{"formula": "V2P", "sg": "Pnma", "case": "r2SCAN structure, axes b < a < c", "xc": "LAK", "resistivity–mean free path product for transport along a, constant-λ approximation [×10⁻¹⁶ Ω m²]": 10.5, "b-axis ρ₀λ figure of merit in the constant-mean-free-path approximation [×10⁻¹⁶ Ω m²]": 13.3, "(ρ₀λ)_c, constant mean free path [×10⁻¹⁶ Ω m²]": 13.9, "ρ0λ from the directionally averaged conductivity in the constant-mean-free-path approximation [×10⁻¹⁶ Ω m²]": 12.4}
{"formula": "Cu4SrAs2", "sg": "R-3m, no. 166", "case": "r2SCAN structure", "xc": "r²SCAN", "resistivity–mean free path product for transport along a, constant-λ approximation [×10⁻¹⁶ Ω m²]": 29.8, "(ρ₀λ)_c, constant mean free path [×10⁻¹⁶ Ω m²]": 38.3, "ρ0λ from the directionally averaged conductivity in the constant-mean-free-path approximation [×10⁻¹⁶ Ω m²]": 32.2}
{"formula": "OsSc3C4", "sg": "Immm, no. 71", "case": "r2SCAN structure, axes a < b < c", "xc": "r²SCAN with spin–orbit coupling", "resistivity–mean free path product for transport along a, constant-λ approximation [×10⁻¹⁶ Ω m²]": 28.1, "b-axis ρ₀λ figure of merit in the constant-mean-free-path approximation [×10⁻¹⁶ Ω m²]": 9.39, "(ρ₀λ)_c, constant mean free path [×10⁻¹⁶ Ω m²]": 53.4, "ρ0λ from the directionally averaged conductivity in the constant-mean-free-path approximation [×10⁻¹⁶ Ω m²]": 18.7}
{"formula": "A15 Mo3Si", "sg": "Pm-3n, no. 223", "xc": "TASK", "remark": "not checked against measurements", "product of bulk resistivity and electron mean free path, ρ₀λ, for constant mean free path [×10⁻¹⁶ Ω m²]": 9.59}